compound	case	functional	remark	removal energy (at the easiest site found, with any ligands taken from the surface) [eV]
(2×1) Ge(100) with H on every dimer atom, one each, plus 4.7 adsorbed HCl per nm²	removal of one surface atom as GeCl2(g), surface unit cell of 1.28 nm²	rev-vdW-DF2//r2SCAN+rVV10	not checked against measurements; a rebuilt layer, which a real surface needn't reach; an upper bound	0.76
initially bare diamond(100), with symmetric dimers (2×1), after adsorbing 7.9 HCl per nm²	removal of one surface atom as CCl4(g), surface unit cell of 1.01 nm²	r2SCAN+rVV10	not checked against measurements; an upper bound; r2SCAN+rVV10's magnetism here may be an artefact	9.69
initially clean SrO-ended tetragonal SrTiO3(001) slab in which 2.5 O nm⁻² have each been replaced by 2 Cl	removal of one surface atom as SrCl2(g), surface unit cell of 1.21 nm²	RPBE//r2SCAN+rVV10	not checked against measurements; a rebuilt layer, which a real surface needn't reach; an upper bound	2.55